{"compound": "a-SiO2 (4.1 OH/nm²)", "system": "band of the bend of OH bonded to Si (mixed with the Si-O stretch of OH bonded to Si; motion of the slab's own bonds; the higher in wavenumber of 2 such; one mode per cell) at the reacting site after the step O-H* + HfCl4 → O-HfCl3* + HCl, slab model with a cell area of 1.5 nm²", "method": "GGA-PBEsol", "remark": "not checked against measurements; one small patch, and a learned potential made the glass; the product may have lower forms", "IR intensity per cell with the field normal to the surface [km/mol]": 30}